{"compound": "silanol-terminated SiO2 (α-cristobalite, (101) face) with 4.9 single ≡Si–OH sites per nm²", "system": "surface Si atom (bonded to 3 O, and to N of the adsorbate; 1.4 Å below the adsorbate-free surface's top heavy atom) beside reacted HNCO (turned into CH2NO2 (with OH from the slab, on Si)), coverage 0.61 per nm²", "method": "r²SCAN+rVV10", "remark": "other products may be lower", "Si-O bond length (min) [angstrom]": 1.61, "largest bond length d(Si–O) [angstrom]": 1.62, "bond length between surface Si and adsorbate N [angstrom]": 1.74}